We ran LAK with a full core hole on r2SCAN geometries on an O atom (neighbours Zn at 2.09 Å (which has 5 O), In at 2.13 Å (5 O), In at 2.18 Å (6 O), In at 2.19 Å (6 O)) in amorphous In-Zn mixed oxide with a molar In-to-Zn ratio of 2:1 (defect-free, quenched sample 3, rearranged to a lower form, 1 eV broadening, energy scale calibrated to ZnO's measured peak) (remark: not checked against measurements; a learned potential made the glass) and found that its absolute height of the 1st of 3 peaks in the oxygen K-edge absorption spectrum is 0.84 Mb, its σ_peak (O K-edge, 2nd of 3 peaks) is 0.85 Mb and its σ_peak (O K-edge XAS, peak 3 of 3) is 0.68 Mb. We ran r2SCAN meta-GGA on an O vacancy in the interfacial region of orthorhombic Hf₀.₅Zr₀.₅O₂(100) on amorphous Al₂O₃ (0.7 Å into the amorphous Al2O3 from interface 1, at a site bonded to 2 Al + 1 Hf, Fermi level at the VBM of orthorhombic Hf0.5Zr0.5O2, against O2 molecules) (remark: one site in one model; a lower structure may be missing; not checked against measurements) and found that its E_form(q = +2) is -0.90 eV. When the reaction O-Ta(NMe2)4* + H2O → O-Ta(NMe2)3(OH)* + HNMe2 (co-reactant's ligand exchange; following O-H* + Ta(NMe2)5 → O-Ta(NMe2)4* + HNMe2; the grafted Ta is bonded to one O and one OH of the surface) on hydroxylated monoclinic HfO2(-111), with 2.3 terminal OH and 2.3 bridging OH per nm² (1.31 nm² cell) is calculated with ωB97M-V//r2SCAN+rVV10 (remark: r2SCAN+rVV10 missed its lab check on barriers; a barrierless path may exist; the barrier may be largely the molecule's release from another site), the activation energy from the adsorbed state is 1.28 eV, the TS energy vs. separated reactants is 0.21 eV and the reverse activation energy from the adsorbed products is 0.63 eV. When the band of the bend of OH bonded to two Al (the highest in wavenumber of 3 such; 3 modes per cell) at the reacting site before the step O-H* + Si(nPr)Cl3 → O-Si(nPr)Cl2* + HCl on hydroxylated alpha-Al₂O₃ (0001) carrying 15.3 × 10¹⁴ bridging OH/cm² (1.4 nm² cell) is calculated with rev-vdW-DF2 (remark: such values missed their lab check in r2SCAN+rVV10), the intensity-weighted ⟨ν̃_harm⟩ is 909 1/cm. When the band of the scissor of CH2 bonded to C and Mo (one mode per cell) at the reacting site after the step O-MoCl4* + BEt3 → O-MoEtCl3* + BEt2Cl (earlier: MoCl5 binds at O-H and loses Cl as HCl) on α-cristobalite SiO₂(101) with a single-silanol density of 4.9 nm⁻² (1.6 nm² cell) is calculated with rev-vdW-DF2 (remark: not checked against measurements; the product may have lower forms), the integrated IR absorption intensity per cell, polarised along the surface normal is 3.5 km/mol. We ran r2SCAN meta-GGA on GaN (P63mc) with Al on 6.25% of the Ga sites (2.7×10²¹ cm⁻³) (periodic array of neutral dopants, at the undoped r2SCAN lattice, no spin-orbit coupling) (remark: not checked against measurements) and found that its energy shift of the top of the valence band on doping, with the cores of the host atoms lined up is -0.041 eV, its Bloch spectral weight of the VB edge is 97 %, its atom-projected weight of Al at the valence band edge E_V is 0.5 %, its doping-induced conduction band edge shift (aligned at the host cores) is 0.057 eV, its retained spectral weight at the conduction band minimum (CBM) is 100 % and its Al character at the bottom of the conduction band is 1.1 %. We ran r2SCAN+rVV10 on rescaled r2SCAN geometries on I trapped at a vacancy of Ti in TiSi2 (Cmcm) (remark: not checked against measurements; the lowest interstitial has a host atom off its site, which may take a high barrier to reach; the small cell strains the interstitial, raising its energy) and found that its log₁₀(N_vac/N_host) for a trapped I fraction of 0.5 at T = 100 °C is -44.6, its log₁₀(N_vac/N_host) for a trapped I fraction of 0.5 at T = 400 °C is -24.9 and its log₁₀(N_vac/N_host) for a trapped I fraction of 0.5 at T = 800 °C is -15.8. We ran r2SCAN meta-GGA on a Si vacancy near the interface of HfO2/SiO2 on Si(110) (6.5 Å into the Si from interface 4, the lower (110) face of Si against SiO2, at a site bonded to 4 Si, Fermi level at the VBM of Si, against Si) (remark: one site in one model; not checked against measurements) and found that its E_form(q = 0) is 3.95 eV. When the etch step (*N)2SiF2 + H2O(g) → (*N)SiF2(OH) + *NH (H2O breaking the Si-N back bond; once the site has reacted with 1 HF; the site also has a dative bond to *NH2) on β-Si3N4(0001) with 6.0 F and 6.0 NH per nm² (1.50 nm² cell) is calculated with HSE06-D3(BJ)//r2SCAN+rVV10 with a CCSD(T) cluster correction (remark: r2SCAN+rVV10 missed its lab check on barriers; a higher saddle may lie on the way; a lower path may exist; other bonds change too), the energy barrier for the reverse reaction is 1.98 eV. We ran HSE06 on r2SCAN geometries on B_Ga at the Ga core of the Lomer edge dislocation in GaAs (gallium monoarsenide) (F-43m, cubic) (Burgers vector 1/2⟨110⟩, line along ⟨110⟩, glide plane (001), core structure: 5/7 ring, one defect per 16.0 Å of line) (remark: the same calculation in r2SCAN missed its lab check in Si; the crystal between the cell's cores is strongly sheared) and found that its dislocation binding energy for a Fermi level 0.28 eV above the valence band maximum, positive if attractive is 1.13 eV and its dislocation binding energy for a Fermi level 0.69 eV above the valence band maximum, positive if attractive is 1.13 eV. When GeF(N(SiMe3)2) + e⁻ → GeF + [N(SiMe3)2]⁺ (rearranged) + 2 e⁻, gas phase (hmds: bis(trimethylsilyl)amido) is calculated with PBE0-D3(BJ)//ωB97X-D3(BJ) (remark: not checked against measurements), the E_th (thermochemical, 0 K) is 9.56 eV. We ran r2SCAN on HSE06 geometries on Fe on Ga's site next to In on Ga's site in beta-Ga2O3 (C2/m) (charge 0, spin 5/2, on the Ga site with 6 O at a mean 2.00 Å and the Ga site with 6 O at a mean 2.00 Å, about C1 symmetry, nucleus: Fe with 6 O at 1.94 to 2.12 Å, part of the defect and with the most spin) (remark: transition-metal guests' couplings missed their lab check; the orbital term is left out, and may be large) and found that its ⁵⁷Fe isotropic HFC constant is -16.8 MHz and its axial component T of the ⁵⁷Fe hyperfine tensor (A∥ = a_iso + 2T) is 0.11 MHz. We ran PBEsol ΔSCF on r2SCAN geometries on aluminum on the silicon site adjacent to aluminum on the silicon site (Al_Si–Al_Si) in zircon-type hafnium(IV) silicate (charge 0, atom: Hf with 7 O at 2.04 to 2.19 Å, 3.2 Å from the defect) (remark: such values missed their lab check, which had only other elements; the frozen core may make Hf's shifts 10 to 20% too large) and found that its ΔBE(Hf 4f) vs. defect-free bulk is 0.06 eV. We ran DD-RSH-CAM on titanium on the carbon site (Ti_C) in Si₂CN₄ (silicon carbodiimide nitride) (Aea2, orthorhombic) (remark: less sure for a partly filled d or f shell; this method missed its lab check) and found that its transition level ε(+/0) measured from the VBM is 2.52 eV and its transition level ε(+/0) measured down from the CBM is 4.94 eV. We ran r2SCAN meta-GGA on polar orthorhombic (Pca21) HfO2 with Gd on 12.5% of the cation sites and F on 6.25% of the anion sites (stress-free, one quasi-random Hf28Gd4O60F4 cell) (remark: not checked against measurements) and found that its ε_∞ (mean) is 4.52. When a native nitrogen interstitial adjacent to germanium on the gallium site (Nᵢ–Ge_Ga) in wurtzite gallium mononitride (charge +1, spin 1/2, about C1 symmetry, nucleus: N with 1 N at 1.33 Å, 1 Ge at 1.80 Å and 1 Ga at 1.91 Å, part of the defect, 1.33 Å from the atom with the most spin) is calculated with HSE06 hybrid DFT, the ¹⁴N HFC principal value A_ii (lowest in magnitude) is -6.58 MHz, the ¹⁴N A-tensor eigenvalue of intermediate magnitude is -7.09 MHz, the A(¹⁴N) principal value (largest in magnitude) is 39.8 MHz and the part of the ¹⁴N hyperfine constant a_iso due to core-electron spin polarization is -14.9 MHz. When the protolytic ligand substitution of TaBr₅(g) with HN(CH₃)₂(g) that produces Ta(N(CH₃)₂)Br₄(g) and releases HBr(g) is calculated with ωB97X-D3(BJ), the entropy change of the reaction at 298 K and 1 bar is -6.5 J/(mol K) and the zero-point energy correction to the reaction enthalpy is -12.8 kJ/mol. We ran r2SCAN meta-GGA on Fe_Al substitutional defect at a 30° Shockley partial with As core in AlAs (aluminium arsenide) (F-43m, cubic) (Burgers vector 1/6⟨112⟩, line along ⟨110⟩, glide plane (111), core structure: glide set, with its core atoms paired along the line, one defect per 16.1 Å of line) (remark: not checked against measurements) and found that its charge transition level ε(0/-1) in the bulk, relative to the VBM is 0.98 eV. We ran ωB97M-V/C-PCM//B3LYP-D4 on the NH₃-assisted Si-Ge hydrolysis step in aqueous etching of SiGe (modeled by the Si(OH)₃-GeH₃ cluster) (3 further explicit waters, etchant at 1 mol/L, associative path) (remark: this method missed its lab check) and found that its reactant-complex free energy at 25 °C, referenced to the free reactants is 19.1 kJ/mol, its relative Gibbs energy of TS1 (Si-O formation, 25 °C, separated reactants taken as zero) is 58.5 kJ/mol, its G_rel of the 1st intermediate (adduct, T = 25 °C, referenced to separated reactants) is 53.2 kJ/mol, its ΔG of the second intermediate vs. separated reactants (adduct, 25 °C) is 45.4 kJ/mol, its G(Int3) − G(separated reactants) at 25 °C (Int3: bond cleaved, new group on the centre) is -3.3 kJ/mol and its free energy of the H-transfer transition state TS4 relative to the isolated reactants at 25 °C is 9.5 kJ/mol. We ran r2SCAN meta-GGA on an In atom (bonded to 6 O; 3.84 Å from the defect) at an O vacancy holding one H (charge -1; as H on metal; the missing O was bonded to 2 Ga and 1 Zn; nearest metals Ga at 1.5 Å, Ga at 1.5 Å, Zn at 2.0 Å, Zn at 3.8 Å and In at 3.8 Å) in a-InGaZnO₄ (remark: not checked against measurements; a learned potential made the glass; metals trap two of the electrons, and in HSE06 such forms are almost never as stable as charge +1; without the cell's charged background, about 0.2 eV higher per unit of positive charge; with the core hole its sign may differ) and found that its In 1s XPS binding energy shift (initial-state approximation) referenced to the mean of all In sites in the defect-free film is 0.33 eV and its initial-state contribution to the In 1s binding energy shift, referenced to the same atom with no defect present is 0.02 eV. When the reaction Si-H + H2S → Si-SH + H2 of one molecule with one Si-H bond in H₁₂Si₁₀₈ model of a-Si:H with 10% H (at one 1.5 Å bond picked for a low transition state, with the attacked Si bonded to 1 H and 3 Si, and the leaving H to 1 Si) is calculated with r2SCAN+rVV10 (remark: barely checked against measurements; a learned potential made the glass; other bonds change too; probably about 0.2 eV too low, to judge by coupled cluster on molecules; the highest of 3 saddles; includes the molecule's move from another atom, where it may react more easily; a higher saddle may lie on the way; the gap nearly closes, so one determinant may be unreliable), the barrier height from the molecule's lowest-energy configuration adjacent to the bond is 1.13 eV. When oxygen interstitial close to the amorphous HfO₂/amorphous In₂O₃ interface (1.1 Å into the amorphous In2O3 from interface 2, bonded to 2 In + 1 O at charge +2, bonded to 1 Hf + 3 In at charge -2) is calculated with HISS (remark: one site in one model; includes a wider rearrangement of the stack; the defect moves or rebonds away from this site; not converged with the cell's size; its depth differs with its charge; the same calculation in HSE06 missed its lab check), the thermodynamic transition level ε(+2/0) relative to the valence band maximum of amorphous In₂O₃ is 1.87 eV. When an In atom (bonded to 5 O; 2.58 Å from the defect) at interstitial H (charge -1; as a hydroxyl; nearest metals Ga at 2.5 Å, Ga at 2.5 Å, In at 2.6 Å, In at 2.7 Å and In at 2.8 Å) in amorphous In-Ga-Zn oxide (In:Ga:Zn = 4:1:1) is calculated with r2SCAN meta-GGA (remark: such values missed their lab check, which had only other elements; a learned potential made the glass; the structure isn't a minimum in HSE06; metals trap two of the electrons, and in HSE06 such forms are almost never as stable as charge +1), the quadrupole coupling constant C_Q of ¹¹⁵In is 220 MHz and the quadrupolar asymmetry is 0.70. When boron on the silicon site adjacent to aluminum on the silicon site (B_Si–Al_Si) in sinoite (disilicon dinitride oxide) (in its lowest form at each charge) is calculated with DD-r2SCAN (remark: its two charges lie on unlike sites or axes; not checked against measurements), the transition level ε(0/-) measured from the VBM is 1.87 eV, the pressure coefficient of ε(0/-1) − E_V is 9 meV/GPa and the pressure dependence of the (0/-1) level depth below E_C, d(E_C − E_T)/dP is 54 meV/GPa.